Simulation summary

crystal, symmetry, experimental value, theory, remark, result
trigonal ScCu3S3, "P-31m, #162", -, r²SCAN, -, formation energy -0.94 eV/atom
hexagonal CdTiB2O6, "P63/m, #176", -, r²SCAN, -, volume 10.3 Å³/atom
trigonal Sc2Ni3S6, "P-31m, #162", -, r²SCAN, -, largest atomic moment 1.43 μB; magnetisation 0.00 T; lead of parallel spins over the best other order -30 meV per magnetic atom
tetragonal SnNiK, "P4/nmm, #129", -, r²SCAN, -, volume 27.2 Å³/atom
pyrochlore Os2Cd2O7, -, -, r²SCAN, -, density 8.99 g/cm³; energy above competing phases -79 meV/atom; cohesive energy 4.71 eV/atom
orthorhombic VOF, "Pmn21, #31", "VOF (rutile, P42/mnm): density 4.46 g/cm³ (directly observed density)", r²SCAN, -, density 4.38 g/cm³; cohesive energy 5.77 eV/atom; states at Fermi level 0.087 per eV per atom
BaNd2NiO5, Immm, -, "PBEsol+DMFT at 600 K, paramagnetic", 4f moments left out; 4f levels left out, largest instantaneous local moment along one axis by DMFT 1.90 μB; paramagnet's largest lasting local moment along one axis by DMFT 1.9 μB; gap of the paramagnet by DMFT 2.3 eV
Ni2CoF6, P42/mnm, -, r2SCAN+U, -, largest atomic moment 2.64 μB; magnetisation 0.00 T; lead of parallel spins over the best other order -17 meV per magnetic atom